DFT results

r2SCAN run on tetragonal Ca1 Ir4 P3 (P4/mmm, tetragonal) finished: nearest neighbours (Ir–P) = 2.33 Å, nearest neighbours (Ca–P) = 3.07 Å
r2SCAN run on NiAlSn (F-43m) finished: nearest neighbours (Ni–Al) = 2.55 Å, nearest neighbours (Ni–Sn) = 2.55 Å
r²SCAN+rVV10 run on Cs2Cu2Sb2Se5 (P-1) finished: nearest neighbours (Cu–Se) = 2.41 Å, nearest neighbours (Sb–Se) = 2.52 Å, nearest neighbours (Cs–Se) = 3.50 Å
r2SCAN run on Zr6NiSn2 (P-62m) finished: nearest neighbours (Zr–Ni) = 2.62 Å, nearest neighbours (Zr–Sn) = 3.01 Å
r²SCAN+rVV10 run on Cs3TmBi2Se6 (C2/m) finished: nearest neighbours (Tm–Se) = 2.85 Å, nearest neighbours (Bi–Se) = 2.96 Å, nearest neighbours (Cs–Se) = 3.54 Å
r2SCAN run on trigonal Ba1 La1 Si2 Zn2 (P-3m1, trigonal) finished: nearest neighbours (Zn–Si) = 2.47 Å, nearest neighbours (La–Zn) = 3.25 Å, nearest neighbours (Ba–Si) = 3.54 Å
r2SCAN run on Y6SnAs2S3 (C2/m) finished: nearest neighbours (Y–S) = 2.80 Å, nearest neighbours (Y–As) = 2.84 Å, nearest neighbours (Y–Sn) = 2.95 Å
r2SCAN run on orthorhombic Ca2 Cu1 Ge6 (Amm2, orthorhombic) finished: nearest neighbours (Cu–Ge) = 2.37 Å, nearest neighbours (Ge–Ge) = 2.47 Å, nearest neighbours (Ca–Ge) = 3.08 Å
r2SCAN run on rhombohedral Co7 Fe2 Hf3 (R-3m, rhombohedral) finished: nearest neighbours (Co–Co) = 2.38 Å, nearest neighbours (Fe–Co) = 2.40 Å, nearest neighbours (Hf–Co) = 2.77 Å, nearest neighbours (Hf–Fe) = 2.82 Å
r2SCAN run on monoclinic Ag3 Pt1 Sr2 (Cm, monoclinic) finished: nearest neighbours (Pt–Ag) = 2.72 Å, nearest neighbours (Ag–Ag) = 2.77 Å, nearest neighbours (Sr–Ag) = 3.22 Å, nearest neighbours (Sr–Pt) = 3.22 Å
r2SCAN run on monoclinic Cd1 F5 Zn1 (C2/c, monoclinic) finished: nearest neighbours (Zn–F) = 1.88 Å, nearest neighbours (Cd–F) = 2.12 Å
r²SCAN+rVV10 run on tetragonal Bi1 K2 P1 Yb2 (P4mm, tetragonal) finished: nearest neighbours (Yb–P) = 2.85 Å, nearest neighbours (Yb–Bi) = 3.16 Å, nearest neighbours (K–Bi) = 3.41 Å, nearest neighbours (K–P) = 3.53 Å
r²SCAN+rVV10 run on triclinic C4H12O14P2Zn (P-1, triclinic) finished: nearest neighbours (H–O) = 0.98 Å, nearest neighbours (H–C) = 1.09 Å, nearest neighbours (C–O) = 1.23 Å, nearest neighbours (P–O) = 1.49 Å, nearest neighbours (Zn–O) = 2.01 Å
r2SCAN run on K3NaRe2O9 (P63/mmc) finished: nearest neighbours (Re–O) = 1.76 Å, nearest neighbours (Na–O) = 2.32 Å, nearest neighbours (K–O) = 2.81 Å
r2SCAN run on hexagonal Al1 Pd1 Sc1 (P-62m, hexagonal) finished: nearest neighbours (Pd–Al) = 2.56 Å, nearest neighbours (Sc–Pd) = 2.80 Å
r2SCAN run on hexagonal Al3 Gd3 Ge2 Rh1 (P-62m, hexagonal) finished: nearest neighbours (Rh–Al) = 2.66 Å, nearest neighbours (Al–Ge) = 2.78 Å, nearest neighbours (Gd–Rh) = 2.89 Å
r2SCAN run on Ba6AuZn2 (C2/m) finished: nearest neighbours (Zn–Zn) = 2.37 Å, nearest neighbours (Ba–Zn) = 3.20 Å, nearest neighbours (Ba–Au) = 3.24 Å
r²SCAN+rVV10 run on PdSe6I2 (P-1) finished: nearest neighbours (Se–Se) = 2.34 Å, nearest neighbours (Pd–Se) = 2.43 Å, nearest neighbours (Pd–I) = 2.64 Å
r2SCAN run on monoclinic Li1 Rh1 S4 (P21/c, monoclinic) finished: nearest neighbours (S–S) = 2.08 Å, nearest neighbours (Rh–S) = 2.38 Å, nearest neighbours (Li–S) = 2.44 Å
r2SCAN run on Cu7Ge3 (C2/m) finished: nearest neighbours (Cu–Ge) = 2.55 Å, nearest neighbours (Cu–Cu) = 2.59 Å
r2SCAN run on tetragonal Au1 O4 Rb4 (I4/m, tetragonal) finished: nearest neighbours (Au–O) = 1.99 Å, nearest neighbours (Rb–O) = 2.67 Å
r²SCAN+rVV10 run on tetragonal Br2 Cs3 I3 Na2 (I4/mmm, tetragonal) finished: nearest neighbours (Na–Br) = 2.84 Å, nearest neighbours (Na–I) = 2.98 Å, nearest neighbours (Cs–I) = 3.69 Å
r2SCAN run on trigonal Al6 B1 Ta10 (P-31m, trigonal) finished: nearest neighbours (Ta–B) = 2.32 Å, nearest neighbours (Ta–Ta) = 2.63 Å, nearest neighbours (Ta–Al) = 2.71 Å
r2SCAN run on trigonal Hf3 N2 Zr1 (P-3m1, trigonal) finished: nearest neighbours (Hf–N) = 2.25 Å, nearest neighbours (Zr–N) = 2.30 Å
r²SCAN+rVV10 run on orthorhombic S1 Te2 Y2 (Ibam, orthorhombic) finished: nearest neighbours (Y–S) = 2.70 Å, nearest neighbours (Y–Te) = 3.03 Å
r²SCAN+U run on triclinic Cr1 O3 V1 (P1, triclinic) finished: nearest neighbours (V–O) = 1.94 Å, nearest neighbours (Cr–O) = 1.97 Å
r²SCAN+rVV10 run on triclinic C16H12CdN10S2 (P-1, triclinic) finished: nearest neighbours (C–H) = 1.08 Å, nearest neighbours (C–N) = 1.17 Å, nearest neighbours (C–S) = 1.63 Å, nearest neighbours (Cd–N) = 2.26 Å
r2SCAN run on Mg2Ag5Al3 (C2/m) finished: nearest neighbours (Ag–Al) = 2.64 Å, nearest neighbours (Mg–Ag) = 2.75 Å
r2SCAN run on Y6Cu5 (Immm) finished: nearest neighbours (Y–Cu) = 2.93 Å
r²SCAN+rVV10 run on monoclinic C16H12MnN8 (C2/c, monoclinic) finished: nearest neighbours (C–H) = 1.08 Å, nearest neighbours (C–N) = 1.17 Å, nearest neighbours (C–C) = 1.38 Å, nearest neighbours (Mn–N) = 2.18 Å
r2SCAN run on orthorhombic Hf1 Pt2 Sn1 (Cmcm, orthorhombic) finished: nearest neighbours (Pt–Sn) = 2.79 Å, nearest neighbours (Pt–Hf) = 2.81 Å
r2SCAN run on hexagonal Mn3 Si2 Y1 (P6/mmm, hexagonal) finished: nearest neighbours (Mn–Si) = 2.45 Å, nearest neighbours (Y–Si) = 3.11 Å